DFT results

We ran LDA on a stack of α-In2Se3-type In2S3 (fourfold side down), α-In2Se3-type In2S3 (fourfold side down) and α-In2Se3-type In2S3 (fourfold side up) (bottom to top) in AbBcA BaAcB AcBbA stacking (stacking sequence read from the bottom up, capital letters denote anions) (remark: not checked against measurements; rough, as the gap is nearly or fully closed) and found that its ⟨φ⟩_2 − ⟨φ⟩_1 (layer averages of the electrostatic potential at the atoms, numbered from the lowest layer) is -1199.7 mV and its ⟨φ⟩_3 − ⟨φ⟩_2 (layer averages of the electrostatic potential at the atoms, numbered from the lowest layer) is 83.1 mV.
We ran r2SCAN+rVV10 on a 3-layer stack of WSe2 in AbA BcB CbC stacking (sites lettered from the bottom, anions in capitals) (remark: not checked against measurements) and found that its ⟨φ⟩_2 − ⟨φ⟩_1 (layer averages of the electrostatic potential at the atoms, numbered from the lowest layer) is -39.6 mV, its interlayer charge transfer (electrons moving from layer 1 up to layer 2) is 1.34 ×10¹² cm⁻², its ⟨φ⟩_3 − ⟨φ⟩_2 (layer averages of the electrostatic potential at the atoms, numbered from the lowest layer) is -7.7 mV and its interlayer charge transfer (electrons moving from layer 2 up to layer 3) is 0.08 ×10¹² cm⁻².
When a 5-layer stack of InSe in AbbA BccB CaaC AbbA BccB stacking (sites lettered from the bottom, anions in capitals) is calculated with optB86b-vdW (remark: not checked against measurements), the ⟨φ⟩_2 − ⟨φ⟩_1 (layer averages of the electrostatic potential at the atoms, numbered from the lowest layer) is 12.7 mV, the ⟨φ⟩_3 − ⟨φ⟩_2 (layer averages of the electrostatic potential at the atoms, numbered from the lowest layer) is -3.8 mV, the ⟨φ⟩_4 − ⟨φ⟩_3 (layer averages of the electrostatic potential at the atoms, numbered from the lowest layer) is -7.9 mV and the ⟨φ⟩_5 − ⟨φ⟩_4 (layer averages of the electrostatic potential at the atoms, numbered from the lowest layer) is -27.6 mV.
When a 5-layer stack of WS2 in AbA BcB AbA BcB CbC stacking (stacking sequence read from the bottom up, capital letters denote anions) is calculated with HSE06 on r2SCAN+rVV10 geometries (remark: not checked against measurements), the ⟨φ⟩_2 − ⟨φ⟩_1 (layer averages of the electrostatic potential at the atoms, numbered from the lowest layer) is -41.3 mV, the ⟨φ⟩_3 − ⟨φ⟩_2 (layer averages of the electrostatic potential at the atoms, numbered from the lowest layer) is 48.9 mV, the ⟨φ⟩_4 − ⟨φ⟩_3 (layer averages of the electrostatic potential at the atoms, numbered from the lowest layer) is -49.6 mV and the ⟨φ⟩_5 − ⟨φ⟩_4 (layer averages of the electrostatic potential at the atoms, numbered from the lowest layer) is -6.8 mV.
We ran r2SCAN+rVV10 on a 5-layer stack of MoS2 in AbA BcB CbC BaB AbA stacking (stacking sequence read from the bottom up, capital letters denote anions) (remark: not checked against measurements) and found that its ⟨φ⟩_2 − ⟨φ⟩_1 (layer averages of the electrostatic potential at the atoms, numbered from the lowest layer) is -47.4 mV, its interlayer charge transfer (electrons moving from layer 1 up to layer 2) is 1.69 ×10¹² cm⁻², its ⟨φ⟩_3 − ⟨φ⟩_2 (layer averages of the electrostatic potential at the atoms, numbered from the lowest layer) is -0.7 mV, its interlayer charge transfer (electrons moving from layer 2 up to layer 3) is -0.05 ×10¹² cm⁻², its ⟨φ⟩_4 − ⟨φ⟩_3 (layer averages of the electrostatic potential at the atoms, numbered from the lowest layer) is -56.0 mV and its interlayer charge transfer (electrons moving from layer 3 up to layer 4) is 1.78 ×10¹² cm⁻².
When a 5-layer stack of BN in Ab Ca Ab Bc Cb stacking (sites lettered from the bottom, anions in capitals) is calculated with r2SCAN+rVV10 (remark: not checked against measurements), the ⟨φ⟩_2 − ⟨φ⟩_1 (layer averages of the electrostatic potential at the atoms, numbered from the lowest layer) is -90.4 mV, the interlayer charge transfer (electrons moving from layer 1 up to layer 2) is 2.99 ×10¹² cm⁻², the ⟨φ⟩_3 − ⟨φ⟩_2 (layer averages of the electrostatic potential at the atoms, numbered from the lowest layer) is 122.4 mV, the interlayer charge transfer (electrons moving from layer 2 up to layer 3) is -3.26 ×10¹² cm⁻², the ⟨φ⟩_4 − ⟨φ⟩_3 (layer averages of the electrostatic potential at the atoms, numbered from the lowest layer) is 121.5 mV and the interlayer charge transfer (electrons moving from layer 3 up to layer 4) is -3.22 ×10¹² cm⁻².
When a 4-layer stack of H-MoTe2 in AbA CaC AcA CbC stacking (stacking sequence read from the bottom up, capital letters denote anions) is calculated with optB86b-vdW (remark: not checked against measurements), the ⟨φ⟩_2 − ⟨φ⟩_1 (layer averages of the electrostatic potential at the atoms, numbered from the lowest layer) is 61.9 mV, the ⟨φ⟩_3 − ⟨φ⟩_2 (layer averages of the electrostatic potential at the atoms, numbered from the lowest layer) is 0.0 mV and the ⟨φ⟩_4 − ⟨φ⟩_3 (layer averages of the electrostatic potential at the atoms, numbered from the lowest layer) is -61.9 mV.
We ran HSE06 on r2SCAN+rVV10 geometries on 3L-MoSe2 in the AbA-BcB-AbA configuration (stacking sequence read from the bottom up, capital letters denote anions) (remark: not checked against measurements) and found that its ⟨φ⟩_2 − ⟨φ⟩_1 (layer averages of the electrostatic potential at the atoms, numbered from the lowest layer) is -37.3 mV and its ⟨φ⟩_3 − ⟨φ⟩_2 (layer averages of the electrostatic potential at the atoms, numbered from the lowest layer) is 37.3 mV.
We ran rev-vdW-DF2 on a stack of α-In2Se3 (fourfold side down), α-In2Se3 (fourfold side up) and α-In2Se3 (fourfold side down) (bottom to top) in AbBcA BaCcB CaAbC stacking (stacking sequence read from the bottom up, capital letters denote anions) (remark: not checked against measurements) and found that its ⟨φ⟩_2 − ⟨φ⟩_1 (layer averages of the electrostatic potential at the atoms, numbered from the lowest layer) is 38.4 mV and its ⟨φ⟩_3 − ⟨φ⟩_2 (layer averages of the electrostatic potential at the atoms, numbered from the lowest layer) is -30.3 mV.